Relaxed structures from a DFT study of interstitial Co in Ge4Se3S (P-1)

They can include metastable forms and reference structures, such as a clean host or a free molecule. Learned potentials proposed many of the starting structures, and made any amorphous part.

A periodic cell (CoGe72S18Se54, charge -1), relaxed in r2SCAN+rVV10:
145
Lattice="7.2487 8.5952 -10.8559 7.1351 8.7137 10.8612 10.3895 -8.62 10.8881" pbc="T T T"
S 5.536 6.345 -7.048
Se 7.896 9.255 -7.014
Ge 7.923 6.711 -6.749
Ge 7.548 4.616 -4.158
Ge 10.026 7.579 -4.149
Se 10.074 5.03 -3.859
S 12.408 7.959 -3.808
Se 10.58 2.148 -1.657
Se 7.096 5.104 -1.672
Se 9.471 7.948 -1.662
Se 11.882 10.844 -1.665
Se 4.694 2.18 -1.648
Se 12.994 5.051 -1.625
Ge 6.947 7.633 -1.451
Ge 11.747 13.395 -1.467
Ge 2.169 1.841 -1.429
Ge 8.063 1.797 -1.447
Ge 13.923 1.82 -1.394
Ge 4.584 4.719 -1.38
Ge 10.481 4.683 -1.351
Ge 12.852 7.597 -1.433
Ge 9.388 10.479 -1.362
Ge 6.056 1.053 1.327
Ge 15.638 12.582 1.335
Ge 11.964 1.032 1.407
Ge 17.779 1.065 1.394
Ge 8.489 3.873 1.441
Ge 10.891 6.781 1.392
Ge 16.732 6.785 1.4
Ge 13.307 9.686 1.445
Se 3.554 0.669 1.601
Se 9.445 0.655 1.62
Se 5.93 3.586 1.584
Se 11.793 3.564 1.574
Ge 14.368 3.902 1.612
Se 8.367 6.434 1.616
Se 14.213 6.498 1.563
Se 10.772 9.328 1.625
Se 13.12 12.255 1.575
Se 15.564 15.113 1.619
Se 16.647 9.326 1.653
Se 15.308 0.74 1.817
Se 17.662 3.551 1.824
S 4.132 -2.228 3.788
S 10.003 -2.238 3.812
Se 6.458 0.707 3.837
S 3.098 3.521 3.814
S 8.891 3.529 3.767
Se 5.399 6.471 3.839
S 7.857 9.308 3.796
S 13.712 9.358 3.775
Se 10.188 12.238 3.841
Se 16.048 12.247 3.842
Se 12.382 0.729 3.918
Se 11.323 6.422 3.879
Se 17.127 6.423 3.907
S 14.243 4.014 3.957
Ge 6.517 -1.838 4.121
Ge 3.164 1.09 4.097
Ge 8.989 1.152 4.098
Ge 5.481 3.903 4.078
Ge 11.454 3.859 4.089
Ge 13.874 6.753 4.08
Ge 7.926 6.87 4.099
Ge 10.252 9.686 4.109
Ge 16.053 9.688 4.129
Ge 12.731 12.63 4.068
Ge 18.568 12.653 4.121
Ge 12.382 -1.808 4.161
Ge 19.623 6.883 4.154
Ge 15.024 0.959 4.403
Ge 17.407 3.806 4.411
Co 15.489 2.995 5.4
Ge 10.997 1.743 6.623
Ge 15.812 7.501 6.594
Ge 6.184 -3.991 6.742
Ge 8.65 -1.038 6.712
Ge 14.488 -0.998 6.687
Ge 5.107 1.788 6.7
Ge 7.56 4.768 6.72
Ge 19.318 4.765 6.678
Ge 9.9 7.564 6.732
Ge 12.351 10.54 6.718
Ge 18.257 10.519 6.719
Ge 12.054 -3.993 6.766
Ge 16.859 1.815 6.849
Ge 13.341 4.798 6.794
Se 8.706 -3.588 7.033
Se 14.577 -3.579 7.009
S 11.039 -0.671 7.048
S 16.868 -0.564 7.037
Se 7.618 2.209 6.996
Se 19.331 2.215 6.996
Se 13.534 2.252 7.019
S 15.763 5.007 6.995
Se 12.417 7.991 7.02
Se 18.318 7.964 7.006
S 14.739 10.915 7.048
S 9.942 5.145 7.07
S 21.732 5.134 7.058
S 20.638 10.897 7.085
Se 15.344 7.977 9.149
Se 8.131 -0.678 9.202
Se 13.983 -0.657 9.233
Se 10.551 2.227 9.171
Se 7.031 5.11 9.213
Se 18.763 5.103 9.21
Se 9.453 8.013 9.227
Se 9.203 -6.451 9.261
Se 11.617 -3.545 9.267
Se 16.414 2.225 9.282
Se 12.896 5.124 9.29
Se 21.211 7.993 9.268
Ge 11.458 -0.993 9.435
Ge 10.365 4.759 9.435
Ge 16.25 4.775 9.401
Ge 9.107 -3.914 9.548
Ge 8.055 1.854 9.499
Ge 6.945 7.647 9.514
Ge 18.69 7.632 9.522
Ge 12.841 7.67 9.517
Ge 13.898 1.853 9.554
Ge 15.351 -1.815 12.238
Ge 14.279 3.98 12.231
Ge 20.169 3.995 12.24
Ge 11.91 1.063 12.307
Ge 17.811 1.056 12.332
Ge 10.838 6.841 12.278
Ge 16.716 6.836 12.305
Ge 12.936 -4.725 12.357
Ge 22.591 6.914 12.358
Se 12.839 -2.174 12.526
Se 15.275 0.729 12.519
Se 11.768 3.61 12.488
Se 17.656 3.607 12.513
Se 14.186 6.515 12.498
Se 20.066 6.529 12.539
S 12.356 0.716 14.671
Se 14.682 3.64 14.731
Ge 14.74 1.084 15.005
Ge 17.213 4.054 15.002
Ge 14.413 -1.038 17.62
Ge 16.869 1.918 17.63
Se 16.937 -0.632 17.894
S 19.253 2.295 17.948

A periodic cell (CoGe72S18Se54, atomic moments summing to 1.1 μB), relaxed in r2SCAN+rVV10:
145
Lattice="7.2487 8.5952 -10.8559 7.1351 8.7137 10.8612 10.3895 -8.62 10.8881" pbc="T T T"
S 5.557 6.336 -7.052
Se 7.88 9.275 -6.991
Ge 7.942 6.723 -6.749
Ge 7.557 4.618 -4.122
Ge 13.432 4.615 -4.098
Ge 10.034 7.586 -4.121
Se 10.082 5.035 -3.839
S 12.418 7.969 -3.795
Se 4.693 2.184 -1.628
Se 10.581 2.158 -1.626
Se 7.116 5.075 -1.627
Se 12.996 5.068 -1.609
Se 9.501 7.94 -1.629
Se 11.896 10.851 -1.644
Ge 8.06 1.829 -1.423
Ge 13.926 1.837 -1.387
Ge 2.164 1.854 -1.415
Ge 4.599 4.717 -1.352
Ge 6.981 7.605 -1.393
Ge 12.858 7.615 -1.42
Ge 11.739 13.395 -1.435
Ge 10.486 4.695 -1.335
Ge 9.405 10.472 -1.328
Ge 15.652 12.598 1.341
Ge 11.976 1.026 1.434
Ge 17.783 1.039 1.42
Ge 6.067 1.06 1.357
Ge 10.874 6.818 1.377
Ge 16.72 6.846 1.354
Ge 13.301 9.699 1.428
Ge 8.484 3.906 1.452
Ge 14.354 3.917 1.49
Se 3.563 0.692 1.625
Se 5.947 3.594 1.649
Se 11.822 3.566 1.625
Se 8.356 6.451 1.643
Se 14.21 6.509 1.583
Se 10.77 9.352 1.637
Se 16.651 9.376 1.645
Se 13.136 12.252 1.589
Se 15.574 15.131 1.62
Se 9.457 0.668 1.654
Se 17.673 3.581 1.701
Se 15.31 0.726 1.817
S 4.135 -2.211 3.807
S 10.005 -2.233 3.832
S 3.038 3.547 3.817
S 8.936 3.548 3.812
S 7.858 9.33 3.819
S 13.716 9.373 3.779
Se 6.469 0.719 3.864
Se 12.368 0.705 3.944
S 14.636 4.034 3.869
Se 5.385 6.496 3.864
Se 11.291 6.466 3.872
Se 17.164 6.551 3.879
Se 10.201 12.253 3.862
Se 16.051 12.274 3.854
Ge 6.52 -1.831 4.146
Ge 3.136 1.111 4.116
Ge 8.999 1.129 4.133
Ge 5.423 3.94 4.136
Ge 11.346 3.916 4.107
Ge 17.079 4.026 4.128
Ge 7.914 6.901 4.131
Ge 13.832 6.875 4.104
Ge 10.252 9.703 4.129
Ge 16.076 9.726 4.133
Ge 12.747 12.633 4.084
Ge 18.574 12.673 4.14
Ge 12.381 -1.83 4.181
Ge 14.968 0.791 4.406
Co 15.402 2.776 5.51
Ge 10.987 1.749 6.64
Ge 8.658 -1.032 6.729
Ge 5.11 1.797 6.721
Ge 7.559 4.773 6.73
Ge 15.781 7.537 6.724
Ge 18.249 10.532 6.749
Ge 12.358 10.553 6.74
Ge 12.062 -3.985 6.772
Ge 14.52 -1.013 6.767
Ge 13.348 4.834 6.812
Ge 19.288 4.785 6.757
Ge 9.893 7.583 6.752
Ge 21.641 7.58 6.79
Ge 16.893 1.745 6.916
Se 8.712 -3.58 7.035
Se 14.593 -3.568 7.032
Se 7.626 2.218 7.011
Se 19.345 2.208 7.039
Se 13.521 2.292 7.045
Se 12.416 8.003 7.037
Se 18.303 7.972 7.041
S 11.05 -0.656 7.062
S 16.916 -0.629 7.104
S 15.772 5.064 7.079
S 21.672 5.146 7.083
S 9.94 5.156 7.072
S 14.75 10.911 7.068
S 20.633 10.907 7.096
Se 8.139 -0.663 9.217
Se 10.569 2.239 9.175
Se 7.013 5.123 9.216
Se 9.452 8.024 9.241
Se 15.337 7.998 9.227
Se 9.203 -6.439 9.261
Se 11.623 -3.526 9.267
Se 13.994 -0.65 9.283
Se 16.429 2.21 9.341
Se 12.883 5.139 9.3
Se 18.773 5.107 9.251
Se 21.211 8.005 9.29
Ge 11.464 -0.978 9.449
Ge 10.358 4.769 9.441
Ge 9.112 -3.902 9.543
Ge 8.069 1.868 9.511
Ge 16.255 4.768 9.463
Ge 6.938 7.658 9.518
Ge 12.819 7.68 9.542
Ge 13.917 1.865 9.581
Ge 18.695 7.647 9.551
Ge 14.286 3.996 12.249
Ge 12.967 -4.698 12.35
Ge 15.368 -1.793 12.251
Ge 11.927 1.089 12.314
Ge 17.818 1.069 12.346
Ge 20.175 3.999 12.261
Ge 16.721 6.844 12.325
Ge 10.85 6.864 12.294
Ge 22.596 6.899 12.349
Se 12.855 -2.152 12.525
Se 15.286 0.745 12.545
Se 11.775 3.629 12.506
Se 17.663 3.616 12.531
Se 14.193 6.53 12.522
Se 20.072 6.532 12.557
S 12.368 0.729 14.686
Se 14.688 3.654 14.748
Ge 12.44 -1.686 15.01
Ge 14.752 1.104 15.027
Ge 17.216 4.06 15.017
Ge 16.872 1.928 17.633
Se 16.923 -0.625 17.903
S 19.258 2.305 17.961

A periodic cell (CoGe72S18Se54, charge +2, atomic moments summing to 1 μB), relaxed in r2SCAN+rVV10:
145
Lattice="7.2487 8.5952 -10.8559 7.1351 8.7137 10.8612 10.3895 -8.62 10.8881" pbc="T T T"
S 5.615 6.529 -7.031
Se 7.783 9.218 -7.042
Ge 8.034 6.687 -6.789
Ge 10.354 9.76 -6.632
Ge 12.366 10.378 -4.089
Ge 7.597 4.643 -4.045
Ge 10.034 7.57 -4.047
Se 10.119 5.025 -3.824
Se 4.258 5.071 -3.846
S 12.442 7.966 -3.754
S 6.762 7.811 -3.722
Se 10.603 2.145 -1.609
Se 4.696 2.188 -1.627
Se 13.04 5.057 -1.6
Se 11.905 10.86 -1.602
Se 7.192 4.932 -1.508
Se 9.654 7.908 -1.511
Ge 8.08 1.802 -1.392
Ge 13.94 1.836 -1.448
Ge 2.172 1.861 -1.441
Ge 12.911 7.603 -1.39
Ge 11.763 13.404 -1.433
Ge 4.658 4.703 -1.298
Ge 10.531 4.677 -1.327
Ge 9.417 10.443 -1.305
Ge 7.303 7.339 -0.668
Ge 17.825 1.037 1.307
Ge 11.9 1.078 1.31
Ge 6.016 1.055 1.39
Ge 8.484 3.832 1.44
Ge 14.347 3.929 1.397
Ge 16.764 6.782 1.399
Ge 10.963 6.859 1.355
Ge 15.675 12.542 1.383
Se 15.302 0.69 1.513
Ge 13.302 9.735 1.484
Se 8.415 6.43 1.627
Se 15.625 15.077 1.595
Se 3.513 0.686 1.713
Se 9.425 0.678 1.68
Se 17.743 3.545 1.668
Se 5.949 3.589 1.684
Se 11.827 3.607 1.654
Se 14.247 6.448 1.686
Se 16.665 9.31 1.695
Se 10.782 9.385 1.684
Se 13.152 12.28 1.725
S 4.166 -2.229 3.837
S 10.097 -2.226 3.843
Se 12.367 0.713 3.845
S 14.816 3.474 3.801
S 3.051 3.571 3.835
S 8.917 3.58 3.818
S 7.855 9.346 3.832
S 13.74 9.332 3.848
Se 6.451 0.719 3.892
Ge 14.785 1.14 3.88
Se 17.159 6.406 3.905
Se 5.385 6.506 3.882
Se 11.25 6.498 3.868
Se 16.084 12.23 3.89
Se 10.191 12.278 3.879
Ge 12.471 -1.866 4.15
Ge 6.543 -1.837 4.184
Ge 8.966 1.153 4.185
Ge 5.448 3.941 4.184
Ge 11.305 3.949 4.159
Ge 17.228 3.859 4.154
Ge 13.778 6.914 4.185
Ge 7.881 6.953 4.194
Ge 10.257 9.716 4.178
Ge 16.131 9.681 4.182
Ge 12.696 12.724 4.229
Co 16.157 -0.038 5.248
Ge 8.704 -1.009 6.75
Ge 6.219 -3.972 6.753
Ge 12.071 -3.965 6.774
Ge 10.971 1.822 6.798
Ge 7.583 4.767 6.759
Ge 13.432 4.779 6.78
Ge 19.32 4.751 6.774
Ge 15.794 7.54 6.764
Ge 9.92 7.573 6.764
Ge 12.411 10.534 6.75
Ge 18.261 10.509 6.752
Ge 14.782 -1.078 6.89
Ge 16.942 1.602 6.873
Se 8.755 -3.565 7.023
Se 7.633 2.215 7.03
Se 13.477 2.243 7.048
Se 19.377 2.153 7.039
Se 12.442 7.989 7.034
Se 18.321 7.951 7.03
S 11.093 -0.612 7.081
S 9.972 5.145 7.087
S 15.836 5.106 7.079
S 21.706 5.121 7.088
S 14.78 10.9 7.103
S 20.649 10.904 7.056
Se 9.225 -6.433 9.226
Se 8.191 -0.668 9.241
Se 14.062 -0.637 9.214
Se 16.409 2.19 9.231
Se 7.046 5.115 9.235
Se 9.477 8.032 9.242
Se 21.231 7.997 9.241
Se 11.668 -3.535 9.26
Se 10.541 2.247 9.28
Se 12.925 5.119 9.264
Se 18.812 5.081 9.257
Se 15.37 7.965 9.256
Ge 11.511 -0.992 9.433
Ge 16.282 4.764 9.431
Ge 9.145 -3.897 9.523
Ge 8.041 1.861 9.542
Ge 13.893 1.898 9.522
Ge 10.397 4.791 9.459
Ge 12.856 7.647 9.547
Ge 18.722 7.627 9.533
Ge 6.967 7.652 9.496
Ge 20.211 3.968 12.249
Ge 13.032 -4.725 12.337
Ge 15.374 -1.778 12.288
Ge 11.937 1.072 12.334
Ge 14.303 3.992 12.256
Ge 22.628 6.845 12.309
Ge 10.895 6.861 12.326
Ge 16.739 6.851 12.336
Ge 17.804 1.084 12.363
Se 12.88 -2.169 12.511
Se 15.285 0.749 12.539
Se 11.789 3.62 12.531
Se 17.688 3.612 12.516
Se 20.117 6.508 12.526
Se 14.223 6.526 12.553
S 12.369 0.704 14.705
Se 14.715 3.657 14.755
Ge 12.442 -1.722 15.02
Ge 14.753 1.103 15.037
Ge 11.36 4.056 15.021
Ge 17.245 4.052 15.021
Ge 14.41 -1.042 17.611
Ge 16.891 1.931 17.602
Se 16.948 -0.629 17.886
S 19.28 2.325 17.941

A periodic cell (CoGe32S8Se24, charge +3), relaxed in r2SCAN+rVV10 with forces of up to 0.11 eV/Å left:
65
Lattice="-11.7588 0.0165 -0.0215 3.5389 -2.9523 -10.8487 -3.7098 -11.5476 0.0072" pbc="T T T"
Co 0.206 -8.737 -10.644
Ge -7.099 -7.52 -9.816
Ge -11.821 -13.402 -9.706
Ge -5.875 -13.462 -9.516
Ge -4.598 -4.737 -9.483
Ge -3.359 -10.65 -9.395
Ge -9.168 -10.646 -9.354
Ge 1.354 -4.854 -9.407
Se -9.61 -8.104 -9.261
Ge -1.23 -7.589 -9.3
Se -7.149 -5.036 -9.276
Se -2.525 -13.863 -9.234
Se -8.39 -13.767 -9.219
Se -5.872 -10.935 -9.215
Se 0.03 -10.763 -9.238
Se -3.588 -8.072 -9.237
Se -1.214 -5.17 -9.216
Se -6.588 -7.947 -7.214
Se -7.652 -2.107 -7.161
S -10.005 -5.12 -7.059
S -4.168 -5.129 -7.093
S -2.946 -10.985 -7.029
S -8.79 -10.912 -7.008
Se -1.748 -2.252 -7.005
Se -0.662 -8.013 -6.89
Ge -4.144 -7.511 -6.766
Ge -7.608 -4.662 -6.765
Ge -8.832 -13.347 -6.708
Ge -12.348 -10.588 -6.686
Ge -6.414 -10.46 -6.737
Ge -9.882 -7.524 -6.681
Ge -1.784 -4.762 -6.724
Ge 0.798 -1.877 -6.715
Ge -1.797 -7.136 -4.543
Ge -4.304 -9.759 -4.169
Ge -10.217 -9.691 -4.098
Ge -7.869 -6.898 -4.063
Ge 0.417 -4.001 -4.141
Ge -9.049 -1.14 -4.121
Ge -5.506 -3.893 -4.042
Ge -3.154 -1.13 -4.023
S -1.894 -9.487 -3.852
Se -11.134 -6.505 -3.861
Se -4.35 -12.267 -3.756
Se -10.233 -12.24 -3.837
S -7.817 -9.308 -3.771
S -9.001 -3.564 -3.775
Se -5.293 -6.442 -3.741
S -3.126 -3.58 -3.609
Se -2.13 -6.699 -1.705
Se -10.725 -9.36 -1.603
Se -4.864 -9.294 -1.593
Se -8.228 -6.439 -1.598
Se -11.95 -3.574 -1.574
Se -6.047 -3.509 -1.59
Se -9.456 -0.726 -1.629
Se -3.592 -0.636 -1.582
Ge -13.254 -9.71 -1.45
Ge -7.443 -9.629 -1.392
Ge -4.625 -6.889 -1.447
Ge -2.539 -4.233 -1.447
Ge -8.519 -3.895 -1.403
Ge -10.74 -6.847 -1.3
Ge -6.123 -0.974 -1.338
Ge -0.206 -1.025 -1.264

A periodic cell (CoGe72S18Se54, charge +1, atomic moments summing to 1.9 μB), relaxed in r2SCAN+rVV10:
145
Lattice="7.2487 8.5952 -10.8559 7.1351 8.7137 10.8612 10.3895 -8.62 10.8881" pbc="T T T"
S 5.512 6.364 -7.05
Se 7.858 9.3 -7.003
Ge 7.904 6.741 -6.727
Ge 10.05 7.57 -4.152
Ge 7.544 4.628 -4.096
Ge 13.439 4.585 -4.096
S 12.454 7.862 -3.869
Se 10.069 5.033 -3.846
Se 9.05 10.834 -3.834
Se 12.165 10.678 -1.787
Se 4.706 2.172 -1.631
Se 10.587 2.16 -1.629
Se 13.009 5.042 -1.615
Se 7.121 5.086 -1.612
Se 9.517 7.941 -1.641
Ge 12.856 7.605 -1.472
Ge 11.836 13.238 -1.468
Ge 2.179 1.849 -1.409
Ge 8.063 1.838 -1.417
Ge 13.942 1.805 -1.399
Ge 6.966 7.626 -1.43
Ge 9.529 10.435 -1.414
Ge 4.611 4.709 -1.334
Ge 10.506 4.688 -1.346
Co 10.993 11.496 0.205
Ge 10.853 6.838 1.304
Ge 15.629 12.589 1.308
Ge 17.838 1.021 1.387
Ge 6.064 1.051 1.353
Ge 11.935 1.068 1.368
Ge 8.507 3.911 1.429
Ge 16.757 6.795 1.375
Ge 14.383 3.888 1.452
Ge 13.384 9.598 1.51
Se 3.561 0.673 1.61
Se 9.429 0.689 1.644
Se 5.977 3.582 1.642
Se 14.25 6.424 1.644
Se 8.356 6.461 1.621
Se 13.087 12.133 1.639
Se 15.547 15.118 1.642
Se 15.331 0.628 1.652
Se 11.848 3.598 1.664
Se 17.735 3.557 1.673
Se 16.665 9.333 1.665
Se 10.844 9.421 1.667
S 4.119 -2.22 3.799
S 9.981 -2.192 3.84
S 3.065 3.546 3.79
S 14.831 3.52 3.815
S 8.93 3.569 3.801
Se 11.273 6.528 3.817
S 7.867 9.324 3.813
Se 16.017 12.241 3.817
Se 6.488 0.695 3.865
Se 12.352 0.733 3.873
Se 5.402 6.479 3.857
Se 17.162 6.463 3.869
S 13.78 9.278 3.863
Ge 6.508 -1.868 4.149
Ge 3.129 1.119 4.086
Ge 9.019 1.138 4.137
Ge 14.888 1.098 4.141
Ge 5.443 3.931 4.117
Ge 11.303 3.974 4.149
Ge 13.807 6.849 4.143
Ge 7.933 6.886 4.12
Ge 18.541 12.661 4.125
Ge 12.359 -1.804 4.211
Ge 17.212 3.91 4.157
Ge 10.224 9.73 4.183
Ge 16.157 9.694 4.157
Ge 12.678 12.666 4.156
Ge 5.25 1.664 6.472
Ge 8.673 -1.017 6.744
Ge 13.464 4.744 6.735
Ge 7.594 4.753 6.716
Ge 18.27 10.522 6.743
Ge 12.058 -3.973 6.807
Ge 14.548 -1.015 6.769
Ge 11.03 1.79 6.751
Ge 16.895 1.785 6.79
Ge 19.334 4.763 6.785
Ge 21.664 7.544 6.805
Ge 9.896 7.587 6.766
Ge 15.783 7.566 6.761
Ge 12.376 10.536 6.751
Se 8.714 -3.572 7.034
Se 7.733 2.198 6.959
Se 13.562 2.197 7.034
Se 12.422 7.983 7.02
Se 18.308 7.977 7.021
Se 14.589 -3.567 7.061
S 11.06 -0.642 7.077
S 16.94 -0.642 7.094
S 15.84 5.138 7.073
S 21.717 5.097 7.128
S 9.96 5.159 7.067
S 14.758 10.917 7.08
S 20.654 10.865 7.09
Se 9.219 -6.449 9.249
Se 8.136 -0.664 9.226
Se 10.585 2.235 9.235
Se 7.054 5.107 9.222
Se 12.929 5.11 9.223
Se 15.341 8.012 9.249
Se 11.628 -3.531 9.289
Se 14.024 -0.673 9.251
Se 16.478 2.242 9.275
Se 18.774 5.128 9.252
Se 9.452 8.018 9.251
Se 21.221 7.969 9.283
Ge 10.415 4.764 9.433
Ge 16.266 4.79 9.437
Ge 9.118 -3.914 9.539
Ge 11.489 -0.985 9.451
Ge 8.049 1.87 9.481
Ge 13.956 1.865 9.535
Ge 12.831 7.643 9.513
Ge 6.94 7.656 9.509
Ge 18.697 7.652 9.518
Ge 15.385 -1.801 12.245
Ge 14.256 3.998 12.224
Ge 13.013 -4.706 12.308
Ge 11.938 1.071 12.308
Ge 17.831 1.078 12.342
Ge 10.838 6.84 12.288
Ge 22.6 6.806 12.339
Ge 16.701 6.862 12.321
Se 12.877 -2.166 12.509
Se 15.312 0.74 12.531
Se 11.754 3.613 12.492
Ge 20.021 4.081 12.461
Se 14.172 6.532 12.521
Se 17.602 3.63 12.567
Se 20.041 6.546 12.574
S 12.384 0.706 14.673
Se 14.65 3.647 14.732
Se 20.523 3.67 14.867
Ge 12.439 -1.723 14.999
Ge 14.755 1.092 15.016
Ge 17.15 4.097 15.072
Ge 16.886 1.923 17.628
Se 16.939 -0.634 17.901
S 19.263 2.306 17.974

A periodic cell (CoGe32S8Se24, charge +1, atomic moments summing to 1.8 μB), relaxed in r2SCAN+rVV10 with forces of up to 0.17 eV/Å left:
65
Lattice="-11.7588 0.0165 -0.0215 3.5389 -2.9523 -10.8487 -3.7098 -11.5476 0.0072" pbc="T T T"
Ge -11.766 -13.403 -9.616
Ge -5.858 -13.443 -9.53
Ge -9.319 -10.602 -9.452
Ge -6.934 -7.7 -9.518
Ge -1.049 -7.683 -9.523
Ge 1.343 -4.804 -9.503
Ge -3.414 -10.59 -9.445
Ge -4.491 -4.814 -9.431
Se -2.493 -13.824 -9.254
Se -0.085 -10.905 -9.256
Se -9.433 -8.065 -9.251
Se -8.359 -13.833 -9.235
Se -5.945 -10.919 -9.224
Se -3.542 -8.061 -9.206
Se -7.02 -5.158 -9.239
Se -1.157 -5.149 -9.225
S -8.862 -10.949 -7.076
S -2.97 -10.947 -7.07
S -9.963 -5.142 -7.146
S -4.045 -5.143 -7.074
Se -7.629 -2.2 -7.113
Se -6.529 -8.017 -7.033
Se -0.623 -8.023 -7.016
Se -1.726 -2.235 -7.035
Ge -7.647 -4.688 -6.853
Ge -8.797 -13.357 -6.758
Ge -12.341 -10.557 -6.773
Ge -9.871 -7.567 -6.775
Ge -2.913 -13.359 -6.745
Ge -6.468 -10.552 -6.744
Ge -4.022 -7.552 -6.704
Ge -1.668 -4.774 -6.734
Co -7.271 -4.955 -4.582
Ge -6.781 -12.637 -4.169
Ge -4.364 -9.746 -4.201
Ge -2.008 -7.003 -4.216
Ge -11.281 -4.05 -4.21
Ge -8.927 -1.192 -4.194
Ge -10.316 -9.781 -4.141
Ge -8.197 -7.02 -3.991
Se -5.42 -6.475 -3.96
Ge -5.387 -3.693 -3.988
Se -4.277 -12.28 -3.867
Se -10.147 -12.32 -3.814
S -1.984 -9.397 -3.822
S -7.937 -9.335 -3.811
Se -11.218 -6.564 -3.831
S -8.868 -3.639 -3.759
S -3.064 -3.515 -3.828
Se -4.9 -9.328 -1.706
Se -2.491 -6.467 -1.723
Se -11.808 -3.626 -1.725
Se -9.428 -0.724 -1.702
Se -3.532 -0.643 -1.662
Se -10.794 -9.405 -1.637
Ge -13.316 -9.733 -1.457
Ge -5.015 -6.793 -1.462
Se -8.365 -6.511 -1.517
Se -5.89 -3.567 -1.519
Ge -7.389 -9.673 -1.405
Ge -2.565 -3.959 -1.439
Ge -0.163 -1.111 -1.376
Ge -10.895 -6.884 -1.271
Ge -8.436 -3.95 -1.316
Ge -6.012 -1.014 -1.269

A periodic cell (CoGe32S8Se24, charge -1), relaxed in r2SCAN+rVV10 with forces of up to 0.20 eV/Å left:
65
Lattice="-11.7588 0.0165 -0.0215 3.5389 -2.9523 -10.8487 -3.7098 -11.5476 0.0072" pbc="T T T"
Ge -7.006 -7.685 -9.587
Ge -11.756 -13.482 -9.524
Ge -5.94 -13.384 -9.548
Ge -9.331 -10.609 -9.451
Ge -3.534 -10.542 -9.485
Ge -1.163 -7.68 -9.525
Ge 1.338 -4.858 -9.418
Ge -4.544 -4.75 -9.443
Se -9.51 -8.067 -9.323
Se -2.5 -13.882 -9.195
Se -8.427 -13.766 -9.165
Se -0.087 -10.968 -9.231
Se -6.014 -10.893 -9.182
Se -3.65 -8.019 -9.155
Se -1.184 -5.165 -9.185
Se -7.058 -5.144 -9.241
S -3.032 -10.958 -7.091
S -9.937 -5.26 -7.055
S -4.104 -5.102 -7.058
S -8.935 -10.847 -7.015
Se -6.637 -7.985 -7.038
Se -0.669 -8.05 -7.014
Se -7.65 -2.258 -7.012
Se -1.757 -2.214 -7.045
Ge -9.941 -7.664 -6.847
Ge -2.964 -13.341 -6.702
Ge -0.647 -10.589 -6.733
Ge -7.558 -4.82 -6.732
Ge -1.72 -4.733 -6.698
Ge -8.875 -13.302 -6.602
Ge -4.098 -7.511 -6.607
Ge -6.581 -10.514 -6.541
Co -8.644 -9.086 -5.629
Ge -10.533 -9.748 -4.489
Ge -7.957 -7.021 -4.237
Ge -5.457 -3.929 -4.158
Ge -9.009 -1.193 -4.167
Ge -6.892 -12.602 -4.073
Ge -4.469 -9.632 -4.075
Ge -2.052 -6.905 -4.123
Ge 0.407 -3.963 -4.128
Se -10.222 -12.29 -3.898
Se -5.348 -6.451 -3.92
Se -4.381 -12.194 -3.835
S -7.408 -9.332 -3.825
S -2.009 -9.292 -3.769
Se -11.299 -6.458 -3.838
S -8.968 -3.594 -3.798
S -3.089 -3.491 -3.813
Se -10.663 -9.359 -1.826
Se -6.003 -3.576 -1.657
Se -11.891 -3.516 -1.673
Se -9.449 -0.642 -1.674
Se -4.874 -9.306 -1.565
Se -8.367 -6.471 -1.6
Se -2.492 -6.401 -1.65
Se -3.601 -0.657 -1.589
Ge -13.189 -9.642 -1.476
Ge -2.655 -3.866 -1.452
Ge -7.452 -9.647 -1.44
Ge -4.996 -6.772 -1.408
Ge -8.518 -3.955 -1.419
Ge -6.114 -1.036 -1.383
Ge -0.193 -0.994 -1.356
Ge -10.828 -6.889 -1.319

A periodic cell (CoGe32S8Se24, charge -1), relaxed in r2SCAN+rVV10 with forces of up to 0.14 eV/Å left:
65
Lattice="-11.7588 0.0165 -0.0215 3.5389 -2.9523 -10.8487 -3.7098 -11.5476 0.0072" pbc="T T T"
Ge -5.907 -13.486 -9.526
Ge -11.72 -13.397 -9.518
Ge -6.976 -7.667 -9.521
Ge -1.085 -7.706 -9.514
Ge -9.372 -10.586 -9.36
Ge -3.46 -10.626 -9.387
Ge 1.365 -4.857 -9.448
Ge -4.497 -4.78 -9.395
Se -2.466 -13.86 -9.281
Se -5.982 -10.934 -9.282
Se -9.469 -8.058 -9.162
Se -3.579 -8.099 -9.205
Se -7.027 -5.151 -9.171
Se -1.16 -5.163 -9.215
Se -8.347 -13.831 -9.062
Se -0.115 -10.917 -9.037
S -9.98 -5.137 -7.081
S -8.791 -10.903 -6.956
Se -6.501 -8.017 -6.998
Se -0.695 -7.971 -6.982
S -4.052 -5.175 -7.021
Se -7.666 -2.214 -7.026
Se -1.678 -2.204 -7.015
S -3.173 -11.055 -6.941
Ge -6.456 -10.508 -6.839
Ge 0.843 -1.91 -6.766
Ge -3.984 -7.594 -6.666
Ge -1.681 -4.78 -6.676
Ge -7.605 -4.715 -6.684
Ge -9.936 -7.533 -6.645
Ge -0.767 -10.506 -6.448
Ge -5.132 -1.739 -6.418
Co -5.007 -11.589 -5.435
Ge -6.873 -12.567 -4.394
Ge -4.518 -9.603 -4.375
Ge -2.004 -6.996 -4.166
Ge -12.855 -12.607 -4.094
Ge -10.247 -9.735 -4.13
Ge -7.956 -6.874 -4.124
Ge -5.383 -3.927 -4.127
Ge 0.329 -3.837 -4.077
Se -10.152 -12.267 -3.871
S -2.008 -9.406 -3.871
Se -11.28 -6.543 -3.868
Se -5.421 -6.47 -3.859
S -9.005 -3.49 -3.852
S -7.889 -9.274 -3.794
S -3.008 -3.546 -3.845
Se -0.123 -1.088 -3.802
Se -4.878 -9.433 -1.773
Se -3.409 -0.666 -1.829
Se -10.787 -9.375 -1.658
Se -2.48 -6.5 -1.662
Se -5.96 -3.561 -1.659
Se -8.385 -6.393 -1.644
Se -11.837 -3.653 -1.558
Se -9.345 -0.68 -1.555
Ge -13.307 -9.694 -1.498
Ge -2.624 -3.94 -1.481
Ge -8.524 -3.842 -1.502
Ge -7.358 -9.729 -1.431
Ge -4.962 -6.916 -1.379
Ge -10.897 -6.828 -1.404
Ge -5.916 -1.028 -1.417
Ge -0.136 -1.095 -1.264
